chalcopyrite zinc silicon diphosphide (#122) by r²SCAN → formation energy -0.4 eV/atom [experimental value: formation enthalpy = -123.9 kJ/mol]
C7S14Sc3Ta11Tl (#146) by r²SCAN → formation energy -1.1 eV/atom
Ba8InK7Nb8S32 (#1) by HSEsol → formation energy -1.6 eV/atom
Hg8Mg2S9Se (#115) by r²SCAN+rVV10 → formation energy -0.5 eV/atom
sodium tetratitanate (Na2Ti4O9) (#165) by r²SCAN → formation energy -3.1 eV/atom
Al3C3Sc (#160) by r²SCAN → formation energy -0.5 eV/atom
LaNO3SiSr (#62) by SCAN → formation energy -2.9 eV/atom
Cs8(SH)4(SeH)3F (Pm), no spin by r²SCAN+rVV10 → formation energy -1.1 eV/atom
Bi3Cu2I2 (#166) by vdW-DF-cx → formation energy 0.1 eV/atom
SrIr2As2 (I4/mmm) by r²SCAN → formation energy -0.7 eV/atom
InLu3N4 (#13) by r²SCAN → formation energy -1.5 eV/atom
GeRu4SnTa2 (#123) by r²SCAN → formation energy -0.4 eV/atom
Mn4Si5W2 (#72) by r²SCAN → formation energy -0.3 eV/atom
K3MoO5 (#129) by HSE → formation energy -1.8 eV/atom
Ba2H4Pd (#62) by r²SCAN+rVV10 → formation energy -0.6 eV/atom
FeCo2Si3 (P212121) by r²SCAN → formation energy -0.4 eV/atom